HSE06 hybrid DFT gives P42/nmc-phase ZrO2 with 12.5% Al and 6.25% Si cation substitution, compensated by vacancies on 3.12% of the O sites (no applied stress, one SQS realization with cell contents Zr26Al4Si2O62) (remark: not checked against measurements) a shortest lattice parameter of the pseudocubic cell of 5.004 angstrom, an intermediate edge length of the pseudocubic cell of 5.019 angstrom and a longest pseudocubic lattice parameter of 5.182 angstrom.
DFT-LDA gives Ca-doped monoclinic Hf0.5Zr0.5O2 (P21/c) with Ca on 3.12% of cation sites and charge-compensating vacancies on 1.56% of O sites (film constrained in plane to the (001) net of the polar phase, biaxially strained by -1%, own lowest-energy orientation, alloy modeled by one Zr16Hf15CaO63 SQS) (remark: not checked against measurements) a shortest lattice parameter of the pseudocubic cell of 4.951 angstrom, an intermediate edge length of the pseudocubic cell of 5.147 angstrom and a longest pseudocubic lattice parameter of 5.280 angstrom.
DFT (PBEsol) gives Y-doped, O-deficient tetragonal Hf0.5Zr0.5O2 (P42/nmc) with Y on 6.25% of cation sites and compensating vacancies on 1.56% of O sites (film constrained in plane to the (111) net of the polar phase, biaxially strained by +2%, own lowest-energy orientation, alloy modeled by one Hf15Zr15Y2O63 SQS) (remark: not checked against measurements; the tetragonal cell is distorted, and is tetragonal only on average) a shortest lattice parameter of the pseudocubic cell of 5.099 angstrom, an intermediate edge length of the pseudocubic cell of 5.120 angstrom and a longest pseudocubic lattice parameter of 5.214 angstrom.
r2SCAN meta-GGA gives gallium and tantalum co-doped tetragonal-phase Hf0.5Zr0.5O2 (P42/nmc), at 6.25% and 6.25% of cation sites, respectively (no applied stress, one SQS realization with cell contents Hf14Zr14Ga2Ta2O64) (remark: not checked against measurements; the tetragonal cell has distorted in this method) a shortest lattice parameter of the pseudocubic cell of 5.066 angstrom, an intermediate edge length of the pseudocubic cell of 5.095 angstrom and a longest pseudocubic lattice parameter of 5.264 angstrom.